Calculated properties

LAK on r2SCAN geometries run on Sb:MgZnO2 (Pmc2₁) at [Sb] = 6.6×10²⁰ cm⁻³, i.e. 3.12% of the Mg sites, ordered alloy, periodic array of neutral dopants, at the undoped r2SCAN lattice, no spin-orbit coupling (remark: not checked against measurements) finished: dopant scattering potential for electrons (rms matrix element times cell volume, between states 0.56 Å⁻¹ apart and 0.78 eV from the band edge) = 230 eV Å³